DD-PBE0 on HSE06 geometries predicts that the Si-N pair (Si_Al–N_i) in wurtzite AlN (charge +1, spin 1/2, about Cs symmetry, nucleus: Al with 4 N at 1.87 to 1.88 Å, 3.7 Å from the atom with the most spin, mean of 2 alike) has an e²qQ/h of ²⁷Al of 2.55 MHz and a net spin within the atom's Voronoi cell of 0.001 electrons.
HSE06 predicts that C on O's site next to Zn on Al's site in alpha-Al2O3 [R-3c] (charge 0, spin 1/2, about C1 symmetry, nucleus: Al with 5 O at 1.80 to 2.03 Å and 1 C at 2.00 Å, 2.0 Å from the atom with the most spin) (remark: this charge is never the stable one; the sign means little, as η is near 1) has an e²qQ/h of ²⁷Al of 6.34 MHz and a nuclear quadrupole coupling asymmetry η of 0.95.